According to DFT-LDA, a (101) slab of Al<sub>2</sub>Cu<sub>4</sub>Y (space group I4/mmm, No. 139) (11.9 Å slab) has a calculated band gap of 0.00 eV.